## BaPdCuSi (space group R3m)
DFT (LDA) results
remark: doubtful: it includes the strain energy of another functional's geometry
ΔE_f: -0.49 eV/atom

## Mn2AlSi(110) surface (space group P4/mmm), 6.1 Å thick layer
DFT (PBEsol) results
surface energy: 2.04 J m-2